Calculated properties

Compound	Space group	Method	Result
SrPdS<sub>2</sub>O<sub>8</sub>	#148	r2SCAN	electric field gradient (EFG) V<sub>zz</sub> at strontium nuclei -0.37 ×10²¹ V/m²; electric field gradient asymmetry η at the strontium nucleus 0.01; Sr NQCC (absolute value) 2.75 MHz; highest ν<sub>NQR</sub>(Sr) 0.459 MHz; electric field gradient (EFG) V<sub>zz</sub> at sulfur nuclei -0.26 ×10²¹ V/m²; electric field gradient asymmetry η at the sulfur nucleus 0.11
NbZr<sub>2</sub>HfO	#123	r2SCAN	electric field gradient (EFG) V<sub>zz</sub> at oxygen nuclei -0.32 ×10²¹ V/m²; electric field gradient asymmetry η at the oxygen nucleus 0.00; O NQCC (absolute value) 0.198 MHz; highest ν<sub>NQR</sub>(O) 0.059 MHz
Nb<sub>2</sub>Sc<sub>4</sub>N<sub>3</sub>S<sub>3</sub>	#15	r2SCAN	electric field gradient (EFG) V<sub>zz</sub> at niobium nuclei 2.17 ×10²¹ V/m²; electric field gradient asymmetry η at the niobium nucleus 0.48; Nb NQCC (absolute value) 16.8 MHz; highest ν<sub>NQR</sub>(Nb) 2.75 MHz
PuYCsBr<sub>6</sub>	#163	r2SCAN+U	electric field gradient (EFG) V<sub>zz</sub> at bromine nuclei -7.62 ×10²¹ V/m²; electric field gradient asymmetry η at the bromine nucleus 0.83; Br NQCC (absolute value) 56.9 MHz; highest ν<sub>NQR</sub>(Br) 31.5 MHz
MgZn2F6	P42/mnm	r2SCAN	electric field gradient (EFG) V<sub>zz</sub> at magnesium nuclei 0.65 ×10²¹ V/m²; electric field gradient asymmetry η at the magnesium nucleus 0.26; Mg NQCC (absolute value) 3.13 MHz; highest ν<sub>NQR</sub>(Mg) 0.926 MHz; electric field gradient (EFG) V<sub>zz</sub> at zinc nuclei 2.15 ×10²¹ V/m²; electric field gradient asymmetry η at the zinc nucleus 0.00
BaPtGe2	Cmcm	r2SCAN	electric field gradient (EFG) V<sub>zz</sub> at barium nuclei 2.62 ×10²¹ V/m²; electric field gradient asymmetry η at the barium nucleus 0.06; Ba NQCC (absolute value) 14.9 MHz; highest ν<sub>NQR</sub>(Ba) 7.47 MHz
Ti<sub>2</sub>NiAg<sub>2</sub>S<sub>6</sub>	#162	r2SCAN	electric field gradient (EFG) V<sub>zz</sub> at silver nuclei -1.89 ×10²¹ V/m²; electric field gradient asymmetry η at the silver nucleus 0.00; electric field gradient (EFG) V<sub>zz</sub> at nickel nuclei -0.99 ×10²¹ V/m²; electric field gradient asymmetry η at the nickel nucleus 0.00; Ni NQCC (absolute value) 3.89 MHz; highest ν<sub>NQR</sub>(Ni) 1.94 MHz
IrRh<sub>9</sub>Ni<sub>2</sub>	#123	r2SCAN	electric field gradient (EFG) V<sub>zz</sub> at nickel nuclei -0.62 ×10²¹ V/m²; electric field gradient asymmetry η at the nickel nucleus 0.00; Ni NQCC (absolute value) 2.44 MHz; highest ν<sub>NQR</sub>(Ni) 1.22 MHz
CrYbSb<sub>3</sub>	#57	r2SCAN	electric field gradient (EFG) V<sub>zz</sub> at chromium nuclei -0.59 ×10²¹ V/m²; electric field gradient asymmetry η at the chromium nucleus 0.67; Cr NQCC (absolute value) 2.15 MHz; highest ν<sub>NQR</sub>(Cr) 1.15 MHz
Cu<sub>3</sub>Si	#65	r2SCAN	electric field gradient (EFG) V<sub>zz</sub> at silicon nuclei 1.95 ×10²¹ V/m²; electric field gradient asymmetry η at the silicon nucleus 0.61
AgMo<sub>3</sub>O<sub>16</sub>P<sub>3</sub>	#2	r2SCAN+U	electric field gradient (EFG) V<sub>zz</sub> at silver nuclei -5.98 ×10²¹ V/m²; electric field gradient asymmetry η at the silver nucleus 0.94
USe2Br2	C2/m	r2SCAN+rVV10	electric field gradient (EFG) V<sub>zz</sub> at bromine nuclei -10.3 ×10²¹ V/m²; electric field gradient asymmetry η at the bromine nucleus 0.72; Br NQCC (absolute value) 76.8 MHz; highest ν<sub>NQR</sub>(Br) 41.6 MHz
RuNi<sub>2</sub>La<sub>2</sub>	#15	r2SCAN	electric field gradient (EFG) V<sub>zz</sub> at lanthanum nuclei 11.6 ×10²¹ V/m²; electric field gradient asymmetry η at the lanthanum nucleus 0.42; La NQCC (absolute value) 57.6 MHz; highest ν<sub>NQR</sub>(La) 12.1 MHz; electric field gradient (EFG) V<sub>zz</sub> at nickel nuclei -3.53 ×10²¹ V/m²; electric field gradient asymmetry η at the nickel nucleus 0.77
Ti5RhZn4	P4/mmm	r2SCAN	electric field gradient (EFG) V<sub>zz</sub> at rhodium nuclei -5.58 ×10²¹ V/m²; electric field gradient asymmetry η at the rhodium nucleus 0.00
Sb2TeS2	R-3m	r2SCAN+rVV10	electric field gradient (EFG) V<sub>zz</sub> at antimony nuclei -0.37 ×10²¹ V/m²; electric field gradient asymmetry η at the antimony nucleus 0.00; Sb NQCC (absolute value) 4.88 MHz; highest ν<sub>NQR</sub>(Sb) 1.46 MHz; electric field gradient (EFG) V<sub>zz</sub> at tellurium nuclei 22.1 ×10²¹ V/m²; electric field gradient asymmetry η at the tellurium nucleus 0.00
InAg<sub>2</sub>S<sub>3</sub>	#43	r2SCAN	electric field gradient (EFG) V<sub>zz</sub> at indium nuclei -2.92 ×10²¹ V/m²; electric field gradient asymmetry η at the indium nucleus 0.58; In NQCC (absolute value) 54.4 MHz; highest ν<sub>NQR</sub>(In) 8.81 MHz
IrK<sub>2</sub>CsO<sub>4</sub>	#139	r2SCAN	electric field gradient (EFG) V<sub>zz</sub> at cesium nuclei 13.7 ×10²¹ V/m²; electric field gradient asymmetry η at the cesium nucleus 0.00; Cs NQCC (absolute value) 1.13 MHz; highest ν<sub>NQR</sub>(Cs) 0.243 MHz; electric field gradient (EFG) V<sub>zz</sub> at potassium nuclei 0.74 ×10²¹ V/m²; electric field gradient asymmetry η at the potassium nucleus 0.00
SnCdAg<sub>2</sub>Te<sub>4</sub>	#121	r2SCAN+rVV10	electric field gradient (EFG) V<sub>zz</sub> at tellurium nuclei 41.2 ×10²¹ V/m²; electric field gradient asymmetry η at the tellurium nucleus 0.44
Ni<sub>9</sub>Y<sub>2</sub>Sr	#166	r2SCAN	electric field gradient (EFG) V<sub>zz</sub> at strontium nuclei 6.90 ×10²¹ V/m²; electric field gradient asymmetry η at the strontium nucleus 0.00; Sr NQCC (absolute value) 50.9 MHz; highest ν<sub>NQR</sub>(Sr) 8.48 MHz; electric field gradient (EFG) V<sub>zz</sub> at yttrium nuclei 1.86 ×10²¹ V/m²; electric field gradient asymmetry η at the yttrium nucleus 0.00
AuCsSe<sub>3</sub>	#15	r2SCAN+rVV10	electric field gradient (EFG) V<sub>zz</sub> at cesium nuclei 3.12 ×10²¹ V/m²; electric field gradient asymmetry η at the cesium nucleus 0.25; Cs NQCC (absolute value) 0.259 MHz; highest ν<sub>NQR</sub>(Cs) 0.055 MHz
Ga<sub>10</sub>Ba<sub>3</sub>GeO<sub>20</sub>	#12	r2SCAN	electric field gradient (EFG) V<sub>zz</sub> at germanium nuclei -5.07 ×10²¹ V/m²; electric field gradient asymmetry η at the germanium nucleus 0.12; Ge NQCC (absolute value) 24.0 MHz; highest ν<sub>NQR</sub>(Ge) 4.00 MHz
NbTiGe<sub>2</sub>As<sub>2</sub>	#99	r2SCAN	electric field gradient (EFG) V<sub>zz</sub> at titanium nuclei -1.76 ×10²¹ V/m²; electric field gradient asymmetry η at the titanium nucleus 0.00; Ti NQCC (absolute value) 10.5 MHz; highest ν<sub>NQR</sub>(Ti) 2.25 MHz; electric field gradient (EFG) V<sub>zz</sub> at niobium nuclei -4.33 ×10²¹ V/m²; electric field gradient asymmetry η at the niobium nucleus 0.00
Bi<sub>2</sub>Ga<sub>2</sub>Y<sub>5</sub>	#64	r2SCAN+rVV10	electric field gradient (EFG) V<sub>zz</sub> at gallium nuclei 5.87 ×10²¹ V/m²; electric field gradient asymmetry η at the gallium nucleus 0.02; Ga NQCC (absolute value) 24.3 MHz; highest ν<sub>NQR</sub>(Ga) 12.1 MHz; electric field gradient (EFG) V<sub>zz</sub> at bismuth nuclei 5.35 ×10²¹ V/m²; electric field gradient asymmetry η at the bismuth nucleus 0.52
FrN<sub>3</sub>H<sub>8</sub>	#20	r2SCAN+rVV10	electric field gradient (EFG) V<sub>zz</sub> at francium nuclei -21.8 ×10²¹ V/m²; electric field gradient asymmetry η at the francium nucleus 0.98
MgLaGeSi	#141	r2SCAN	electric field gradient (EFG) V<sub>zz</sub> at silicon nuclei 2.57 ×10²¹ V/m²; electric field gradient asymmetry η at the silicon nucleus 0.78
TlMnUS3	Cmcm	r2SCAN	electric field gradient (EFG) V<sub>zz</sub> at thallium nuclei 4.52 ×10²¹ V/m²; electric field gradient asymmetry η at the thallium nucleus 0.58; electric field gradient (EFG) V<sub>zz</sub> at manganese nuclei -4.69 ×10²¹ V/m²; electric field gradient asymmetry η at the manganese nucleus 0.41; Mn NQCC (absolute value) 37.4 MHz; highest ν<sub>NQR</sub>(Mn) 10.9 MHz
CrVO3	R-3	r2SCAN+U	electric field gradient (EFG) V<sub>zz</sub> at chromium nuclei -0.023 ×10²¹ V/m²; electric field gradient asymmetry η at the chromium nucleus 0.00; Cr NQCC (absolute value) 0.083 MHz; highest ν<sub>NQR</sub>(Cr) 0.042 MHz; electric field gradient (EFG) V<sub>zz</sub> at vanadium nuclei 7.71 ×10²¹ V/m²; electric field gradient asymmetry η at the vanadium nucleus 0.00
SnCuLaSe<sub>2</sub>S	#63	r2SCAN	electric field gradient (EFG) V<sub>zz</sub> at sulfur nuclei -6.66 ×10²¹ V/m²; electric field gradient asymmetry η at the sulfur nucleus 0.86; S NQCC (absolute value) 11.2 MHz; highest ν<sub>NQR</sub>(S) 6.24 MHz
Al<sub>2</sub>PdZr	#63	r2SCAN	electric field gradient (EFG) V<sub>zz</sub> at zirconium nuclei -3.58 ×10²¹ V/m²; electric field gradient asymmetry η at the zirconium nucleus 0.46; Zr NQCC (absolute value) 15.2 MHz; highest ν<sub>NQR</sub>(Zr) 4.40 MHz; electric field gradient (EFG) V<sub>zz</sub> at palladium nuclei 6.51 ×10²¹ V/m²; electric field gradient asymmetry η at the palladium nucleus 0.33
In<sub>3</sub>PdIr<sub>2</sub>Y<sub>3</sub>	#189	r2SCAN	electric field gradient (EFG) V<sub>zz</sub> at yttrium nuclei 4.60 ×10²¹ V/m²; electric field gradient asymmetry η at the yttrium nucleus 0.93; electric field gradient (EFG) V<sub>zz</sub> at palladium nuclei 3.22 ×10²¹ V/m²; electric field gradient asymmetry η at the palladium nucleus 0.00; Pd NQCC (absolute value) 51.3 MHz; highest ν<sub>NQR</sub>(Pd) 15.4 MHz
Ag<sub>2</sub>LiNaI<sub>4</sub>	#82	r2SCAN+rVV10	electric field gradient (EFG) V<sub>zz</sub> at sodium nuclei -0.066 ×10²¹ V/m²; electric field gradient asymmetry η at the sodium nucleus 0.00; Na NQCC (absolute value) 0.165 MHz; highest ν<sub>NQR</sub>(Na) 0.083 MHz; electric field gradient (EFG) V<sub>zz</sub> at lithium nuclei 0.012 ×10²¹ V/m²; electric field gradient asymmetry η at the lithium nucleus 0.00
SnCoAs	#14	r2SCAN	electric field gradient (EFG) V<sub>zz</sub> at cobalt nuclei 1.76 ×10²¹ V/m²; electric field gradient asymmetry η at the cobalt nucleus 0.93; Co NQCC (absolute value) 17.8 MHz; highest ν<sub>NQR</sub>(Co) 3.46 MHz; electric field gradient (EFG) V<sub>zz</sub> at tin nuclei 17.4 ×10²¹ V/m²; electric field gradient asymmetry η at the tin nucleus 0.34